{"formula": "Ag2Ga2SSe3", "sg": "C2", "case": "+1.6% biaxial strain in the (001) plane, other dimensions held", "xc": "GLLB-SC", "computed direct band gap [eV]": 1.281}
{"formula": "Zr₆MnIn₂", "sg": "P-62m, hexagonal", "xc": "PBEsol+DMFT", "largest screened d-shell local moment in the paramagnetic phase [μ_B]": 0.276, "largest unscreened (instantaneous) d-shell local moment [μ_B]": 2.021, "m*/m_band": 1.035}
{"formula": "LaTeI", "sg": "P4/nmm, tetragonal", "xc": "MS1", "atomic volume [Å^3/atom]": 35.0}
{"formula": "Ti₂ZrVGe₂", "sg": "P-4m2, tetragonal", "case": "-1% (001) biaxial strain", "xc": "HSEsol", "atomic volume [Å^3/atom]": 16.1}
{"formula": "Ir₂Cu₂Pd", "sg": "R-3m, rhombohedral", "xc": "r2SCAN+rVV10", "atomic volume [Å^3/atom]": 13.3}
{"formula": "Ti₃P", "sg": "Pm-3n, cubic", "xc": "optB88-vdW", "E_form [eV/atom]": -0.59}
{"formula": "Ca₂GeS₃", "sg": "P-3m1, trigonal", "xc": "PBEsol", "remark": "doubtful", "lowest optical-branch frequency at the BZ center (negative for an imaginary mode) [cm⁻¹]": 44.46}
{"formula": "BaSrLaRuO₆", "sg": "R3, rhombohedral", "case": "-1.5% [11-20] uniaxial strain", "xc": "r2SCAN+rVV10", "remark": "not the ground state", "magnetic moment [μ_B/atom]": 0.30}
{"formula": "Li₂Sn₂BrCl₅", "sg": "P1, triclinic", "xc": "r2SCAN+rVV10", "remark": "doubtful", "reciprocal of the direction-averaged inverse hole effective mass [m_e]": 2.132}
{"formula": "Ta₂Mo", "sg": "P-3m1, trigonal", "xc": "BEEF-vdW", "average DOS within approximately ±0.2 eV of the Fermi level [states/eV per atom]": 1.040, "Voigt–Reuss–Hill shear modulus [GPa]": 54.95, "VRH-averaged elastic modulus E [GPa]": 151.9, "c11 [GPa]": 283.6, "c12 [GPa]": 173.4, "c13 [GPa]": 184.0}
{"formula": "YScCu2O4", "sg": "P-3m1", "xc": "HISS+SOC", "computed direct band gap [eV]": 4.462}
{"formula": "FeIrRhGe", "sg": "F-43m, cubic", "xc": "PBEsol+SOC", "computed bandgap energy [eV]": 0.00}
{"formula": "GaGe2Bi", "sg": "I-42d", "xc": "r2SCAN", "atomic volume [Å^3/atom]": 27.5}
{"formula": "LaYRu₂Ge₂Si₄", "sg": "Amm2, orthorhombic", "xc": "PBEsol", "average DOS within approximately ±0.2 eV of the Fermi level [states/eV per atom]": 0.369}
{"formula": "RuPt", "sg": "I4₁/amd, tetragonal", "xc": "PBEsol", "ab-plane ρ × λ [10⁻¹⁶ Ω m²]": 4.863, "(ρλ)_c [10⁻¹⁶ Ω m²]": 9.011}
{"formula": "InAlO₃", "sg": "R-3, rhombohedral", "xc": "LDA", "electron effective mass m* [m_e]": 0.29}
{"formula": "LuSbO4", "sg": "C2/m", "xc": "SevenNet-l3i5 (machine-learned potential)", "E_form [eV/atom]": -2.34}
{"formula": "Mo6GaSb", "sg": "Pm-3", "xc": "PBEsol", "E_form [eV/atom]": -0.07}
{"formula": "YTi₂Al₆", "sg": "P6/mmm, hexagonal", "xc": "r2SCAN", "E_form [eV/atom]": -0.34}
{"formula": "In₂AlP₂As", "sg": "I-4m2, tetragonal", "case": "P = 1 GPa", "xc": "GFN1-xTB (tight binding)", "atomic volume [Å^3/atom]": 24.4}
{"formula": "Sc2ZrIn", "sg": "Pmm2", "xc": "HSE06", "average DOS within approximately ±0.2 eV of the Fermi level [states/eV per atom]": 0.469, "Fermi velocity averaged over the Fermi surface [10⁵ m/s]": 3.350}
{"formula": "Sc₂InAl₂N₅", "sg": "R3m, rhombohedral", "xc": "SevenNet-0+D3(BJ) (machine-learned potential)", "atomic volume [Å^3/atom]": 10.3}
{"formula": "HfZrPtSe₆", "sg": "P3m1, trigonal", "xc": "sX-LDA", "remark": "doubtful: the gap is so narrow that the bands may be crossed or inverted", "computed bandgap energy [eV]": 0.09}
{"formula": "Mo₃SSe₄Te", "sg": "Cm, monoclinic", "case": "-2.4% (100) biaxial strain", "xc": "r2SCAN+D3(BJ)", "atomic volume [Å^3/atom]": 20.4}